Simulation summary

TaNbCo₂Si₄ (space group P4̄m2) / HSEsol / density of states within about 0.2 eV of the Fermi level: 0.496 states/eV per atom
PtRu (space group R-3m) / GGA-PBEsol / density of states within about 0.2 eV of the Fermi level: 1.377 states/eV per atom / mean Fermi velocity: 4.439 10⁵ m/s
Ni2IrPtCu2Al2 (space group P-4m2) / LAK / density of states within about 0.2 eV of the Fermi level: 0.529 states/eV per atom
NiZn₂Ga (space group P6₃/mmc) / GGA-PBEsol / density of states within about 0.2 eV of the Fermi level: 0.258 states/eV per atom